GeSb2Te4 (GST124) [R3m, No. 160], As dopant on a Te site (As(Te)) (next to 3 Sb), 1/16 substitution; DFT (LDA); substitution energy: 0.27 eV
Ga6P3SbAs2 [Pm, No. 6]; GFN1-xTB (tight binding); transverse speed of sound in a polycrystal: 2.674 km/s; elastic Debye temperature: 307.8 K
Mg2SnSiN4 [I-4, No. 82]; DFT-PBEsol; mean electron mass: 0.25 electron masses
Mg3ZnO4 [P-43m, No. 215]; PET-OMat-S (machine-learned potential); shear modulus (Hill average): 48.73 GPa; Young's modulus (Hill average): 128.3 GPa; energy of mixing from ZnO and MgO in the F-43m structure: -9.306 meV/atom
NbOBrI [C2, No. 5], freestanding sheet, 1L; DFT-PBE; electron affinity: 4.79 eV
Cd4S3Se [P3m1, No. 156], Au dopant on a Cd site (Au(Cd)) (site 4 of 4), 25% Au doping; DFT-PBEsol; calculated gap between filled and empty levels: 0.000 eV
Cu4ICl3 [P-43m, No. 215]; GFN1-xTB (tight binding); mean electron mass: 0.34 electron masses
Hf2ZrTiN4(0 1 0) slab [C2/m, No. 12], film 4.7 angstroms in thickness; DFT-PBEsol (remark: doubtful: the cell isn't fully relaxed); density of states within about 0.2 eV of the Fermi level: 0.558 states/eV per atom
VNiSi [F-43m, No. 216]; WC; largest spin moment on one atom: 0.831 μB
ZrTe (zirconium monotelluride) [P-6m2, No. 187]; PET-MAD-S 1.6 (machine-learned potential); bulk modulus: 91 GPa
WSSe [P-6m2, No. 187], As dopant on a Se site (As(Se)), 1/8 substitution; DFT-PBE (remark: doubtful: it includes the strain energy of another functional's geometry); substitution energy: 1.56 eV
Ba2Pb2Hf2ZrTiO12 [Fmmm, No. 69]; DFT-PBE; hole mass (harmonic mean over directions): 0.565 m_e